DFT results

When a (10-10)-oriented slab of Ni2Zn2Ge (roughly 14 angstroms thick, using the ordered phase's crystallographic axes, outermost nickel atoms replaced by palladium) is calculated with PBEsol, the work function is 4.49 eV. When the NiAg2Cu4(11-20) surface (space group R3m) (6.6 Å thin film) is calculated with PBEsol, the work function is 4.42 eV. When a (110)-oriented slab of OsAl (thickness ≈ 11 Å, Ru substituted for the outermost Os) is calculated with r2SCAN, the work function is 4.79 eV. When the Sc2AsS(11-20) surface (space group R-3m) (13.1 Å thin film) is calculated with PBEsol, the work function is 3.58 eV. When a (11-20) film of BaAg2Al (about 11 Å thick (on the ordered crystal's own axes)) is calculated with HSE06, the work function is 3.20 eV. We ran HSE06 on the (010) surface of HfNb11 (space group Cmmm) (7.0 Å film) and found that its work function is 4.77 eV. When Si at the As position (Si_As) in a sheet of GeAsSe (substitution level 1/12) is calculated with LDA, the work function is 5.05 eV. We ran BLYP on the MgYPt2(110) surface (space group P4/mmm) (4.9 Å thin film) (remark: doubtful) and found that its work function is 2.94 eV. When a (110)-oriented slab of Ti2NbCo (roughly 8 angstroms thick, using the ordered phase's crystallographic axes, outermost cobalt atoms replaced by iridium) is calculated with PBEsol, the work function is 4.30 eV. We ran LDA on the (010) surface of MgRuIn2 (space group Cmcm) (10.5 Å film) and found that its work function is 2.96 eV. When the MoRu2Al(110) surface (space group P4/mmm) (8.4 Å thin film) is calculated with PBEsol, the work function is 4.85 eV. We ran r2SCAN on the W3Al8(100) surface (space group C2/m) (13.4 Å thin film) and found that its work function is 4.17 eV.